We ran DFT-r2SCAN on the bismuth indium fluoride BiInF6 (R-3, No. 148) and found that its volume is 16.9 Å3/atom.

We ran r2SCAN+SOC on Nb2CuC MAX phase and found that its formation energy per atom is -0.27 eV atom⁻¹.

We ran PET-MAD-S 1.6 (machine-learned potential) on Na2PbGeTeSe3 (Cm, No. 8) and found that its formation energy per atom is -0.77 eV atom⁻¹.

When the hafnium manganese oxide HfMn2O6 (P-31m, No. 162) is calculated with DFT-PBEsol (remark: not the ground state), the formation energy per atom is -2.34 eV atom⁻¹.

When In3P2As (P-3m1, No. 164) is calculated with PET-MAD-S 1.6 (machine-learned potential), the Voigt–Reuss–Hill shear modulus is 39.62 GPa, the VRH-averaged elastic modulus E is 100.5 GPa, the stiffness matrix element C11 is 123.1 GPa, the stiffness matrix element C12 is 44.51 GPa, the stiffness matrix element C13 is 49.51 GPa and the stiffness matrix element C33 is 116.2 GPa.

We ran PET-MAD-S 1.6+D3(BJ) (machine-learned potential) on Ca4SeSF4 (Cmmm, No. 65) and found that its incompressibility is 66 GPa.

When intermetallic ZrIn2Ga (I4/mmm, No. 139) is calculated with DFT-HSE06, the θ_D from elastic constants is 346.1 K.

When NbPtAl2 (P4/mmm) (-1.5% uniaxial strain along [001]) is calculated with DFT-r2SCAN, the lowest optical phonon frequency at Γ (imaginary shown as negative) is 102.6 1/cm.

When Y2CO (R-3m) is calculated with AM05, the calculated bandgap energy is 0.00 eV.

When C3BrN (P2_1/m, No. 11) (P = 2 GPa) is calculated with r2SCAN+D3(BJ) (remark: without LO-TO splitting), the highest optical phonon frequency at Γ is 2315 1/cm.

When NaSr2InI5Br (P1, No. 1) is calculated with DFT-r2SCAN, the average bond length from I to its 4 closest atoms is 3.332 Å.

We ran optB86b-vdW+SOC on the lanthanum iron aluminum oxide La2FeAlO6 (I4/m, No. 87) (biaxially strained by -1.5% in the (001) plane) (remark: not the ground state) and found that its largest local magnetic moment (spin contribution) is 2.419 μ_B and its maximum absolute site-resolved orbital moment m_orb is 0.101 μ_B.

We ran PET-OMat-S (machine-learned potential) on the strontium iridium arsenide SrIrAs (P6_3/mmc, No. 194) and found that its Voigt–Reuss–Hill shear modulus is 26.35 GPa, its VRH-averaged elastic modulus E is 71.19 GPa, its stiffness matrix element C11 is 154.0 GPa, its stiffness matrix element C12 is 112.5 GPa, its stiffness matrix element C13 is 40.65 GPa and its stiffness matrix element C33 is 88.26 GPa.

We ran DFT-PBEsol on the strontium zinc arsenide SrZnAs (C2/m, No. 12) (at the lattice parameters of SrZnP) and found that its lowest optical phonon frequency at Γ (imaginary shown as negative) is 98.80 1/cm.

We ran DFT-PBEsol on intermetallic TaCoNiCu (Pmmm, No. 47) and found that its volume is 12.2 Å3/atom.

We ran DFT-r2SCAN on lead(II) metavanadate (PbV2O6) (P-31m, No. 162) (remark: doubtful) and found that its electron effective mass m* is 1.97 m_0.

We ran DFT-PBEsol on intermetallic Hf2FeCoAl8 (I4/mmm, No. 139) and found that its density of states N(E) averaged over approximately E_F ± 0.4 eV is 0.397 states/eV per atom, its spin polarisation of the electronic states near the Fermi level is 6.94 % and its largest local magnetic moment (spin contribution) is 0.825 μ_B.

We ran DFT-PBEsol on Ni4SiGe (Imma) and found that its volume is 11.6 Å3/atom.

When intermetallic ScZn2 (P-62m, No. 189) is calculated with DFT-HSE06, the calculated bandgap energy is 0.00 eV.

When intermetallic W5Cu (Cmmm, No. 65) is calculated with PET-OMat-S (machine-learned potential), the Voigt–Reuss–Hill shear modulus is 84.73 GPa, the VRH-averaged elastic modulus E is 228.7 GPa, the Poisson's ratio (Hill) is 0.349, the longitudinal sound velocity v_l (polycrystalline) is 4.595 km s⁻¹, the aggregate shear-wave velocity V_S is 2.210 km s⁻¹ and the θ_D from elastic constants is 295.6 K.

When the hafnium tin selenide HfSnSe4 (Cm, No. 8) is calculated with rVV10, the highest phonon frequency at q = 0 for the cell used in the calculation is 239.8 1/cm.

We ran DFT-PBEsol on Hf3Ge3N8 (R-3m, No. 166) and found that its electron effective mass m* is 0.50 m_0.

We ran BEEF-vdW on Hf2GeN4 (I-42d, No. 122) (+2.4% strain along [001], no Poisson relaxation) and found that its elastic strain energy is 5.093 meV/atom and its σ_uniaxial (tensile > 0) is 5.183 GPa.

We ran DFT-HSE06 on Lu4O4HF3 (Pm, No. 6) and found that its formation energy per atom is -3.56 eV atom⁻¹.